DFT results

crystal, case, theory, remark, C_Q (e²qQ/h) of ¹¹⁵In [MHz], quadrupolar asymmetry
a-InGaZnO4, "In atom (bonded to 6 O; 3.76 Å from the defect) at an O vacancy holding one H (charge -1; as H on metal; the missing O was bonded to 1 In, 1 Ga and 2 Zn; nearest metals Ga at 2.0 Å, In at 2.1 Å, Zn at 2.3 Å, Zn at 2.4 Å and In at 3.6 Å)", r2SCAN, "such values missed their lab check, which had only other elements; a learned potential made the glass; it may ionize in a larger cell; metals trap two of the electrons, and in HSE06 such forms are almost never as stable as charge +1; the sign means little, as η is near 1", 96, 0.95